DFT results

Within PBE, the (110) surface of Cs2Ni3Se4 (space group Fmmm) (10.8 Å film) is found to have a mean NN distance of 2.588 angstrom, a z_max − z_min of the slab's atomic positions of 8.871 angstrom and a minimum distance between any two atoms of 2.182 angstrom.
A neutral titanium vacancy defect (VTi) in half-Heusler TiCoAs (space group F-43m, no. 216) (24-atom cell) was studied in PBEsol, where its total magnetic moment per cell equals 2 Bohr magnetons and its highest spin magnetic moment among all atomic sites equals 0.539 Bohr magnetons.
Within HSE06, YScSi2O7 (space group C2) is found to have a calculated widest DOS gap near the Fermi level E_F of 6.590 eV and a calculated highest occupied to lowest unoccupied eigenvalue gap of 6.590 eV.
Within r2SCAN, Nb2TaCN2(110) (space group I4mm, no. 107) (8.8 Å film) is found to have a surface energy σ of 1.3 J/m².
A thin (001)-oriented layer of NiGe (about 9 Å thick, with Si for the outermost Ge) was studied in PBE (remark: doubtful), where its DOS near E_F (about ±0.2 eV) equals 0.506 states/eV per atom.
TiAl(11-20) (space group P-6m2, no. 187) (10.1 Å film) was studied in r2SCAN (remark: doubtful: it includes the strain energy of another functional's geometry), where its surface energy σ equals 1.6 J/m².
Within GFN1-xTB (tight binding), a sheet of Zr2SeS3 (remark: doubtful) is found to have a harmonic mean of the directional hole effective masses of 0.582 m₀.
The (0001) facet of low quartz (SiO2) (9.1 Å film) was studied in PBEsol+D3(BJ) (remark: doubtful: it includes the strain energy of another functional's geometry), where its surface energy σ equals 2.5 J/m². As measured, SiO2 (quartz, P3121) has a mean surface energy of 0.78 J/m² (powder).
Within PBEsol, the (100) surface of In5P4Sb (space group I-4m2) (6.4 Å film) is found to have a mean NN distance of 2.567 angstrom, a z_max − z_min of the slab's atomic positions of 5.194 angstrom and a minimum distance between any two atoms of 2.530 angstrom.
A neutral aluminum vacancy defect (VAl) in HfNbAlC (space group P-3m1, no. 164) (32-atom cell, from the pure elements) was studied in PET-OMAD-S (machine-learned potential), where its formation enthalpy equals 2.6 eV.
An ultrathin sheet of Pt6TeSe10S was studied in GFN1-xTB (tight binding), where its mixing enthalpy ΔH_mix with respect to Pt3Se5S and Pt3TeSe5 in the same 2D structure equals -0.473 meV per atom.
Within PBEsol, ordered VSe0.5S0.5 (space group Pmmn, no. 59) is found to have a lattice constant a of 3.216 angstrom, a cell length b of 6.145 angstrom, a c-axis length of 5.734 angstrom, a density ρ of 6.240 g/cm^3, a mean NN distance of 2.353 angstrom and a minimum distance between any two atoms of 2.290 angstrom.